{"compound": "YAgSe2 (yttrium silver selenide)", "space_group": "C2/m", "system": "constrained to the YAgS2 lattice", "method": "PBEsol", "hole effective mass (harmonic mean over directions) [m_e]": 0.325}
{"compound": "MgSn2O3 (magnesium tin oxide)", "space_group": "C2/m", "method": "LDA", "hole effective mass (harmonic mean over directions) [m_e]": 1.258}
{"compound": "RuAsSe", "space_group": "P2_1", "method": "r2SCAN", "hole effective mass (harmonic mean over directions) [m_e]": 0.873}
{"compound": "Cd2Ge3O8", "space_group": "C2/m", "method": "LDA", "remark": "doubtful", "hole effective mass (harmonic mean over directions) [m_e]": 1.855}
{"compound": "Cu4Al2InBS8", "space_group": "C2", "method": "PBEsol", "hole effective mass (harmonic mean over directions) [m_e]": 0.744}
{"compound": "Y2ScInN4 (yttrium scandium indium nitride)", "space_group": "Pmm2", "method": "PBEsol", "hole effective mass (harmonic mean over directions) [m_e]": 0.413}
{"compound": "antifluorite Mg2C", "system": "-1.5% biaxial strain parallel to (001)", "method": "optB88-vdW", "hole effective mass (harmonic mean over directions) [m_e]": 0.664}
{"compound": "CoI3 (cobalt iodide)", "space_group": "C2/m", "method": "LDA", "hole effective mass (harmonic mean over directions) [m_e]": 1.270}
{"compound": "C6H6N2O2Te", "space_group": "P-1", "system": "at 1 gigapascals", "method": "r2SCAN+D4+SOC", "remark": "doubtful", "hole effective mass (harmonic mean over directions) [m_e]": 1.932}
{"compound": "Rb2GeClBr5", "space_group": "I4mm", "method": "HSE06", "remark": "doubtful", "hole effective mass (harmonic mean over directions) [m_e]": 1.212}
{"compound": "4H-SiC", "space_group": "P63mc", "method": "LDA", "hole effective mass (harmonic mean over directions) [m_e]": 0.638, "observed": "hole mass = 1 m_e (4H, density-of-states)"}
{"compound": "Mg2GaVO6 (magnesium gallium vanadium oxide)", "space_group": "R3", "method": "TM", "hole effective mass (harmonic mean over directions) [m_e]": 1.225}
{"compound": "Zn5Hg2Se7 (zinc mercury selenide)", "space_group": "R3m", "method": "r2SCAN", "hole effective mass (harmonic mean over directions) [m_e]": 0.245}
{"compound": "CsSnH (cesium tin hydride)", "space_group": "P2_1/m", "method": "vdW-DF", "hole effective mass (harmonic mean over directions) [m_e]": 1.471}
{"compound": "C2N4O4S3", "space_group": "C2/c", "system": "at 4.5 GPa", "method": "optB88-vdW", "hole effective mass (harmonic mean over directions) [m_e]": 2.264}
{"compound": "MgMnSe2 (magnesium manganese selenide)", "space_group": "P-4m2", "system": "+2% (001) biaxial strain, out-of-plane dimension fixed", "method": "TASK", "hole effective mass (harmonic mean over directions) [m_e]": 0.519, "maximum site-projected spin moment [Bohr magnetons]": 4.485}
{"compound": "Sn2S3Se", "space_group": "P-1", "system": "-1.2% biaxial strain parallel to (001)", "method": "rev-vdW-DF2", "remark": "doubtful", "hole effective mass (harmonic mean over directions) [m_e]": 1.341}
{"compound": "Ag3InAl2Se6 (silver indium aluminum selenide)", "space_group": "I-4", "system": "at 4 gigapascals", "method": "r2SCAN", "hole effective mass (harmonic mean over directions) [m_e]": 0.450}
{"compound": "CaMgTi4O10 (calcium magnesium titanium oxide)", "space_group": "Amm2", "system": "[001] axis strained uniaxially by +0.5%", "method": "PBEsol", "hole effective mass (harmonic mean over directions) [m_e]": 2.205, "strain energy per atom [meV/atom]": 0.105, "uniaxial stress (tension positive) [GPa]": 0.489}
{"compound": "BaGa2B2Se7", "space_group": "R32", "method": "TM", "remark": "doubtful", "hole effective mass (harmonic mean over directions) [m_e]": 3.163}
{"compound": "BaCu2O2 (barium copper oxide)", "space_group": "I4_1/amd", "system": "constrained to the SrCu2O2 lattice", "method": "r2SCAN", "hole effective mass (harmonic mean over directions) [m_e]": 0.719}
{"compound": "MgZn4S4Te", "space_group": "Imm2", "method": "r2SCAN", "hole effective mass (harmonic mean over directions) [m_e]": 0.539}
{"compound": "C2H6Hg", "space_group": "P2_1/c", "system": "at 2 gigapascals", "method": "rev-vdW-DF2", "hole effective mass (harmonic mean over directions) [m_e]": 1.602}
{"compound": "thiourea (CH4N2S)", "space_group": "Pnma", "method": "HSE06+D3", "remark": "doubtful", "hole effective mass (harmonic mean over directions) [m_e]": 1.316}
{"compound": "Cd2HgZnS4 (cadmium mercury zinc sulfide)", "space_group": "Pm", "system": "+3% (001) biaxial strain, out-of-plane dimension fixed", "method": "GLLB-SC", "hole effective mass (harmonic mean over directions) [m_e]": 0.377}
{"compound": "Ca2CdPSb", "space_group": "Cmc2_1", "system": "[100] axis strained uniaxially by +1%", "method": "PBEsol", "hole effective mass (harmonic mean over directions) [m_e]": 0.344, "strain energy per atom [meV/atom]": 0.612, "uniaxial stress (tension positive) [GPa]": 0.817}
{"compound": "Sn3Pb5O8 (tin lead oxide)", "space_group": "I4mm", "method": "PBEsol+D3(BJ)", "hole effective mass (harmonic mean over directions) [m_e]": 2.385}
{"compound": "Ga2SeTe2", "space_group": "Imm2", "system": "+0.75% uniaxial strain along [100]", "method": "GLLB-SC", "hole effective mass (harmonic mean over directions) [m_e]": 0.429}
{"compound": "C14H14Cl2HgN2O", "space_group": "P-1", "method": "LDA", "remark": "doubtful", "hole effective mass (harmonic mean over directions) [m_e]": 2.726}
{"compound": "elpasolite Cs2NaYbCl6", "system": "+2.4% (001) biaxial strain, out-of-plane dimension fixed", "method": "PBEsol", "remark": "doubtful", "hole effective mass (harmonic mean over directions) [m_e]": 1.840}
{"compound": "Cs3SO4H", "space_group": "P-43m", "system": "[111] axis strained uniaxially by -1%", "method": "TASK", "hole effective mass (harmonic mean over directions) [m_e]": 0.699}
{"compound": "Ti-Ru-Ni-Bi compound Ti2RuNiBi2", "space_group": "I-42d", "system": "-0.8% biaxial strain parallel to (001)", "method": "PBEsol", "hole effective mass (harmonic mean over directions) [m_e]": 0.731, "strain energy per atom [meV/atom]": 1.676, "direction-averaged in-plane stress σip (positive for tension) [GPa]": -1.781}